{"compound": "tetragonal Ti3WIr2", "space_group": "P4/mmm, No. 123", "method": "PBEsol", "theoretical bandgap energy [eV]": 0.00}
{"compound": "cubic Na3AuO", "space_group": "Pm-3m, No. 221", "system": "biaxially strained by +2% in the (001) plane", "method": "SCAN", "theoretical bandgap energy [eV]": 1.32}
{"compound": "trigonal SnC", "space_group": "P3m1, No. 156", "system": "biaxially strained by +2.4% in the (0001) plane", "method": "PBEsol0", "theoretical bandgap energy [eV]": 1.90}
{"compound": "B2 BaTe", "method": "HSE06", "theoretical bandgap energy [eV]": 1.52}
{"compound": "B3 BeS", "system": "uniaxial [001] strain of +2%", "method": "HSE06", "theoretical bandgap energy [eV]": 4.06, "experiment": "unstrained BeS (F-43m): band gap 5.5 eV"}
{"compound": "trigonal SrMg2PAs", "space_group": "P3m1, No. 156", "method": "HSE06", "theoretical bandgap energy [eV]": 2.00}
{"compound": "In5GaAs2Sb4", "space_group": "Cm", "method": "HISS+SOC", "theoretical bandgap energy [eV]": 0.24}
{"compound": "cubic HfAuIn", "space_group": "F-43m, No. 216", "system": "biaxially strained by +2% in the (001) plane", "method": "PBEsol", "theoretical bandgap energy [eV]": 0.20}
{"compound": "trigonal V6CN2", "space_group": "P312, No. 149", "system": "in the Ta6CN2 lattice", "method": "r2SCAN+SOC", "theoretical bandgap energy [eV]": 0.00}
{"compound": "C40 NbSi2", "space_group": "P6222", "method": "rMS-RPBEl", "theoretical bandgap energy [eV]": 0.00, "experiment": "band gap 0 eV (a metal, no gap)"}
{"compound": "cinnabar (HgS)", "method": "LDA", "theoretical bandgap energy [eV]": 1.27, "experiment": "band gap 2.1 eV (cinnabar (alpha), direct)"}
{"compound": "tetragonal Y2SiSe", "space_group": "I41/amd, No. 141", "method": "HSE06", "theoretical bandgap energy [eV]": 0.00}